Relaxed structures from a DFT study of gaseous Cr(CO)5(OH2); name: aquapentacarbonylchromium

They can include metastable forms and fragments. An ion may have rearranged or come apart. Learned potentials proposed many of the starting structures.

The neutral form of Cr(CO)5(OH2) (5 C, 1 Cr, 2 H and 6 O atoms, singlet), relaxed in ωB97X-D3(BJ):
14
pbc="F F F"
Cr -0.039 0.063 -0.148
C -0.401 1.903 0.257
O -0.621 3.007 0.446
C -1.918 -0.303 -0.122
O -3.041 -0.509 -0.162
C 0.321 -1.758 -0.57
O 0.538 -2.839 -0.877
C -0.156 0.44 -1.953
O -0.229 0.675 -3.077
C 1.826 0.438 -0.222
O 2.943 0.668 -0.327
O 0.041 -0.338 2.056
H -0.183 -1.252 2.272
H 0.92 -0.195 2.428

The cation of Cr(CO)5(OH2) (5 C, 1 Cr, 2 H and 6 O atoms, charge +1, doublet), relaxed in ωB97X-D3(BJ):
14
pbc="F F F"
Cr -0.163 0.013 0.037
C -0.595 0.216 -1.895
O -0.855 0.32 -2.989
C 0.058 1.957 0.342
O 0.172 3.065 0.531
C 0.266 -0.19 1.971
O 0.494 -0.292 3.071
C -0.379 -1.931 -0.269
O -0.524 -3.037 -0.451
C -2.085 0.156 0.482
O -3.181 0.238 0.736
O 1.893 -0.142 -0.438
H 2.281 -0.704 -1.121
H 2.617 0.331 -0.007

The anion of Cr(CO)5(OH2) (5 C, 1 Cr, 2 H and 6 O atoms, charge -1, doublet), relaxed in ωB97X-D3(BJ):
14
pbc="F F F"
Cr -0.034 0.09 -0.396
C -0.389 1.839 0.194
O -0.611 2.924 0.53
C -1.85 -0.336 -0.182
O -2.978 -0.592 -0.087
C 0.348 -1.733 -0.652
O 0.581 -2.852 -0.839
C -0.175 0.478 -2.164
O -0.263 0.727 -3.297
C 1.807 0.449 -0.304
O 2.944 0.679 -0.283
O 0.24 -0.648 2.897
H -0.538 -0.664 2.317
H 0.919 -0.361 2.267
